CdZnSnO₄ [Imma, orthorhombic] (-4.5% [100] uniaxial strain, lateral dimensions fixed) was studied in MACE-MPA-0 (machine-learned potential), where its energy relative to the unstrained cell equals 14.60 meV/atom and its uniaxial stress, positive in tension equals -8.095 GPa.
MgCd₂SnO₄ [Amm2, orthorhombic] was studied in DFT (LDA) (remark: doubtful: it includes the strain energy of another functional's geometry), where its energy of formation equals -1.60 eV per atom.
In experiments on unstrained HfS2 (P-3m1), the electronic permittivity is 6.2 (in the basal plane, infrared reflectivity) and the refractive index is 2.49. CdI2-type hafnium(IV) sulfide (+1.6% isotropic strain within the (0001) plane) was studied in PBE+D3(BJ), where its lowest optical phonon at the zone centre (negative if imaginary) equals 147.8 cm⁻¹, its mean electronic relative permittivity equals 8.609 and its long-wavelength refractive index (mean over directions) equals 2.934.
Within rev-vdW-DF2, CuGe₂SnO₅ [P3m1, trigonal] (+1% isotropic strain within the (0001) plane) is found to have a lattice constant a of 3.205 Å, a lattice constant c of 15.01 Å, a density of 5.066 g/cm³, a mean distance to the nearest neighbour of 2.032 Å, a shortest distance from O to its first shell of neighbours of 1.851 Å and a longest distance from O to its first shell of neighbours of 2.125 Å.
Within r2SCAN+rVV10, GeSb₂S₄ [R3m, rhombohedral] (+0.5% strain applied along the [0001] axis) is found to have a lattice constant a of 3.833 Å, a lattice constant c of 38.59 Å, a density of 4.509 g/cm³, a mean distance to the nearest neighbour of 2.640 Å, a shortest distance from Sb to its first shell of neighbours of 2.642 Å and a longest distance from Sb to its first shell of neighbours of 2.897 Å.
Within SCAN, Fe₅Rh₄Cu [P4/m, tetragonal] is found to have a density of states within about 0.2 eV of the Fermi level of 0.784 states/eV per atom, a spin polarisation near the Fermi level of -72.03 % and a largest spin moment on one atom of 3.373 μB.
Within DFT-PBE, CuAu-I-type MnPd (sheared by +3.6% between the [100] and [001] axes) is found to have a net moment of 0.00 μB per atom.
Ag₂CuAl₉ [P4/mmm, tetragonal] was studied in WC, where its density of states within about 0.4 eV of the Fermi level equals 0.358 states/eV per atom.
Within rigid-ion Morse (force field), MgNiFe₄O₈ [R3m, rhombohedral] is found to have a volume of 10.1 Å³ per atom.
Within DFT-PBE, WGeSi [I4mm, tetragonal] is found to have a lattice constant a of 3.287 Å, a lattice constant c of 8.084 Å, a density of 10.82 g/cm³, a mean distance to the nearest neighbour of 2.648 Å, a shortest distance from Ge to its first shell of neighbours of 2.646 Å and a longest distance from Ge to its first shell of neighbours of 2.711 Å.
GaAlNSb [Pmm2, orthorhombic] was studied in DFT-PBE, where its mean Fermi velocity equals 7.103 10⁵ m/s.
SrPbO₂ [P4/mmm, tetragonal] was studied in MACE-MPA-0 (machine-learned potential), where its bulk modulus equals 85 GPa.
Al₆Se₅S [Cm, monoclinic] was studied in r2SCAN+rVV10, where its hole mass (harmonic mean over directions) equals 0.472 m_e.
Within DFT-PBEsol, Li2Pt [P6/mmm] is found to have an energy of formation of -0.49 eV per atom.
Within MACE-MPA-0 (machine-learned potential), C15 ZrW₂ ((001)-plane biaxial strain: -3.6%, cell clamped out of plane) (remark: without LO-TO splitting) is found to have a top optical phonon of 243 cm⁻¹.
MoSSe [Cm, monoclinic] was studied in HSE06@PBE, where its calculated smallest direct gap equals 1.606 eV.
Mg₂HgSeTe₂ [I4̄m2, tetragonal] (+3.6% isotropic strain within the (001) plane) was studied in DFT-PBEsol, where its calculated band gap equals 0.67 eV.
Within DFT-PBEsol, YLaCo₂Si₂ [P4mm, tetragonal] (at a pressure of 4 GPa) is found to have a lattice constant a of 3.897 Å, a lattice constant c of 6.815 Å, a density of 6.446 g/cm³, a mean distance to the nearest neighbour of 2.494 Å, a shortest distance from Y to its first shell of neighbours of 2.854 Å and a longest distance from Y to its first shell of neighbours of 3.269 Å.
Within DFT-r2SCAN, CoNi2Cu3 [Cm] (remark: doubtful: it includes the strain energy of another functional's geometry) is found to have an energy of formation of 0.13 eV per atom.
Within DFT-PBE, BAlSb₂ [R3m, rhombohedral] is found to have a bulk modulus of 62 GPa.
Within MACE-MPA-0 (machine-learned potential), ScBiO₃ [R32, rhombohedral] is found to have an energy of formation of -2.45 eV per atom.
Within PET-OMat-S (machine-learned potential), Ga2Al2Sb3As [Fmm2] is found to have a volume of 28.4 Å³ per atom.
Mg14AgSb [P-6m2] (+1% uniaxial strain along [0001]) was studied in DFT-r2SCAN, where its calculated band gap equals 0.00 eV.
Within DFT-PBE, Mo₃Ag [P2/m, monoclinic] (-1.5% strain applied along the [100] axis) is found to have a density of states within about 0.2 eV of the Fermi level of 0.707 states/eV per atom.